First-principles data

VPtSe4 [No. 10] | WC | density of states within about 0.2 eV of the Fermi energy: 0.529 states/eV per atom | near-EF spin polarization: 59.17 % | maximum spin magnetic moment on a single atom: 1.400 μB
MgPb2TeO6 [No. 225], +0.75% biaxial strain in the (001) plane | PBEsol | calculated min. direct gap: 2.512 eV